DFT results

r2SCAN predicts that Ru (hcp) sigma-7 (21-30)[0001] symmetric tilt boundary containing In (substitutional at the most compressed Ru site, one solute per 0.61 nm²) (remark: this method missed its lab check) has a dopant or impurity segregation energy, bulk Ru substitutional site as zero (negative if trapped) of -0.38 eV.